Calculated properties

Calculations on Cu7Se4 (I41) with DFT (r2SCAN) yield an incompressibility of 45 GPa. Calculations on LiNi16IrO18 (P-31m, No. 162) with r²SCAN+U yield an incompressibility of 200 GPa. Calculations on Li2Mg3BeIn2Te8 (P-4, No. 81) with r²SCAN+rVV10 yield an incompressibility of 35 GPa. With DFT (PBEsol), we obtain for Ti5CuSb3 (P63/mcm, No. 193) an incompressibility of 133 GPa. Calculations on Ba2IrO6 (Fm-3m) with DFT (r2SCAN) yield an incompressibility of 64 GPa. Calculations on B2O3 (I4/mcm) with DFT (r2SCAN) yield an incompressibility of 29 GPa. In experiments on B2O3 (amorphous, glass), the bulk modulus is 14.2 GPa (ultrasonic). With DFT (r2SCAN), we obtain for Ir5HgSn6 (P-3m1, No. 164) an incompressibility of 133 GPa. With DFT (r2SCAN), we obtain for BaLa6Al2ThN6 (Amm2, No. 38) an incompressibility of 79 GPa. With r²SCAN+U, we obtain for Mn11Ta4O21 (P-3c1, No. 165) an incompressibility of 154 GPa. With DFT (r2SCAN), we obtain for KCuCO3 (Ibca, No. 73) an incompressibility of 37 GPa. With DFT (r2SCAN), we obtain for Ba2CdS2F2 (P42/nmc) an incompressibility of 54 GPa. With r²SCAN+rVV10, we obtain for Sr4SiTeSe (I212121) an incompressibility of 34 GPa. Calculations on BaMg2Pt (Cmcm, No. 63) with r²SCAN+rVV10 yield an incompressibility of 39 GPa. Calculations on Mg3Ga10As12 (P3m1, No. 156) with DFT (r2SCAN) yield an incompressibility of 66 GPa. Calculations on RbNiIO6 (P312, No. 149) with r²SCAN+U yield an incompressibility of 61 GPa. With DFT (r2SCAN), we obtain for Dy2ScAlO6 (P21/c, No. 14) an incompressibility of 200 GPa.